[r2SCAN+SOC] tetragonal Hf2Pd3Ag(110) (P4mm, tetragonal), 7.3 Å film (remark: doubtful: it includes the strain energy of another functional's geometry): surface energy = 1.6 J m-2
[hybrid DFT (HSE06)] Fe, (0001) film, about 8 Å thick (remark: doubtful): vacuum work function = 4.9 eV
[rVV10] orthorhombic Ti2WMoTe8 (Pmm2, orthorhombic): density of states N(E) averaged over approximately EF ± 0.4 eV = 0.758 states/eV per atom
[hybrid DFT (HSE06)] orthorhombic PtSnTe(100) (Pca2_1, orthorhombic), 6.5 Å film (remark: doubtful): computed energy gap = 0.2 eV